Computed values

orthorhombic CaYAl8 (Cmmm, No. 65) by PBE -> energy of formation -0.21 eV per atom
cubic Ba2SnPbO6 (Fm-3m, No. 225), (001)-plane biaxial strain: +2% by PW91 -> theoretical band gap 0.00 eV
rhombohedral Ti2CN (R-3m, No. 166), (0001)-plane biaxial strain: +1% by WC -> density of states within about 0.2 eV of the Fermi level 0.336 states/eV per atom, mean Fermi velocity 5.856 10⁵ m/s
Cs2Pb2BrCl5 (I4/mmm) by r2SCAN -> theoretical smallest direct gap 2.297 eV
PtCu2Al6 (I4/mmm), at 3 GPa by LDA -> volume 15.5 Å³ per atom
trigonal HfSSe (P3m1, No. 156) by PBE+D3(BJ) -> static permittivity 35.5 [observed: HfSSe (CdI2 type, P-3m1): static permittivity 37 (in the basal plane, 298 K, from oscillator fit to reflectance, infrared reflectance)]
orthorhombic ordered In0.25Ga0.75As (Amm2, No. 38), (001)-plane biaxial strain: +4.5% by r2SCAN -> volume 25.3 Å³ per atom
rhombohedral Hg2Zn5S6Te (R3m, No. 160), (0001)-plane biaxial strain: -1% by PBEsol -> lattice constant a 3.908 Å, lattice constant c 69.17 Å, density 5.707 g/cm³, mean distance to the nearest neighbour 2.371 Å, shortest distance from Zn to its first shell of neighbours 2.280 Å, longest distance from Zn to its first shell of neighbours 2.620 Å
tetragonal BaCo2Bi2O (P4/mmm, No. 123), (001)-plane biaxial strain: -0.75% by MACE-MPA-0 (machine-learned potential) -> energy relative to the unstrained cell 0.826 meV/atom, mean in-plane stress, positive in tension -0.714 GPa
monoclinic Ag2InGaO4 (C2/m, No. 12) by LDA (remark: doubtful: it includes the strain energy of another functional's geometry) -> energy of formation -1.40 eV per atom
rhombohedral TiMoGe (R3m, No. 160) by SevenNet-0 (machine-learned potential) -> volume 18.0 Å³ per atom
hexagonal Sn (P6_3/mmc, No. 194) by vdW-DF-cx -> density of states within about 0.2 eV of the Fermi level 0.039 states/eV per atom
2H-CuInO2 (P63/mmc), -1.2% biaxial strain in the (0001) plane by LDA -> energy relative to the unstrained cell 2.388 meV/atom, mean in-plane stress, positive in tension -2.465 GPa
ZnIn2S4, sheet, -1.2% biaxial strain in its plane by revPBE (remark: doubtful) -> work function 4.14 eV
trigonal ordered In0.125Ga0.875Se (P3m1, No. 156), [1-100]–[0001] shear strain: +3.6% by PBE+D3(BJ) -> hole mass (harmonic mean over directions) 0.189 m_e, energy relative to the unstrained cell 1.020 meV/atom, shear stress 0.348 GPa
ZrSi3O8 (Fmm2), -3% uniaxial strain along [001] by rigid-ion Morse (force field) -> energy relative to the unstrained cell 4.431 meV/atom, uniaxial stress, positive in tension -2.099 GPa
cubic GeTi2SnO6 (Fm-3m, No. 225) by WC -> theoretical band gap 1.26 eV
CuAsF4 (Cmmm) by PBEsol (remark: doubtful) -> density of states within about 0.2 eV of the Fermi level 0.408 states/eV per atom
WMoSe4 (P-6m2), +1.2% biaxial strain in the (0001) plane by PBE+D3(BJ) -> lowest optical phonon at the zone centre (negative if imaginary) 27.50 cm⁻¹
tetragonal ordered Si0.5Ge0.5O2 (I-4m2, No. 119) by rigid-ion Morse (force field) -> volume 9.6 Å³ per atom
tetragonal NbAl3 (I4/mmm, No. 139) by r2SCAN -> density 4.601 g/cm³, mean distance to the nearest neighbour 2.743 Å, lattice constant a 3.880 Å, lattice constant c 16.67 Å, mean distance from the Nb site to its 12 nearest neighbours 2.813 Å [observed: a = 5.427, c = 8.584 Å (tetragonal); NbAl3 (tetragonal, I4/mmm): density 4.46 g/cm³ (theoretical density)]
monoclinic WGeSi2O8 (C2/m, No. 12) by PBEsol -> shortest distance from W to its first shell of neighbours 1.964 Å, longest distance from W to its first shell of neighbours 1.975 Å
monoclinic ordered SnS1.5Se0.5 (Cm, No. 8), Cm atomic arrangement by PBE+D3(BJ) -> volume 23.2 Å³ per atom
tetragonal Sr2Pd2NiBi4 (I4/mmm, No. 139) by PBE -> net moment 0.00 μB per atom
orthorhombic Pb2HfTiO6 (Imm2, No. 44) by PBEsol+U (remark: doubtful) -> mean electron mass 0.92 electron masses
monoclinic Ni3Ga2Sn2 (Cm, No. 8) by PBE -> energy of formation -0.24 eV per atom
Nb3W3C2N4 (Cm), +1.5% biaxial strain in the (001) plane by r2SCAN -> volume 10.7 Å³ per atom
wurtzite AlN (P6_3mc, No. 186), at the lattice parameters of GaN by PET-MAD-S 1.6+D3(BJ) (machine-learned potential) -> bulk modulus 143 GPa [observed: unstrained AlN (hexagonal, P63mc): bulk modulus 207.9 GPa]
InBAsN (R3m) by PET-OMat-S (machine-learned potential) (remark: doubtful: it includes the strain energy of another functional's geometry) -> energy of formation -0.10 eV per atom
Cd2WGeO6 (R3) by PBE+rVV10L -> hole mass (harmonic mean over directions) 1.415 m_e
tetragonal ordered CsCl0.5Br0.5 (P4/mmm, No. 123), (001)-plane biaxial strain: +1.5% by PBEsol -> strain normal to the (001) plane -0.692 %
L12 Pt3Sn by PET-OMAD-S (machine-learned potential) (remark: without LO-TO splitting) -> top optical phonon 171 cm⁻¹